First-principles data

crystal	system	theory	remark	IR intensity per cell with the field normal to the surface [km/mol]
α-cristobalite SiO2(101) slab bearing 4.9 single silanols (≡Si-OH) per square nanometer of surface	band of the bend of OH bonded to Hf and Si (the lower in wavenumber of 2 such; one mode per cell) at the reacting site before the step Hf-O-H* + InMe3 → Hf-O-InMe2* + CH4 (earlier: HfCl4 binds at O-H and loses Cl as HCl, then H2O replaces the grafted group's Cl with OH, releasing HCl (three times)), cell area 1.6 nm²	r²SCAN+rVV10	not checked against measurements; less sure, as it couples to atoms that were held	16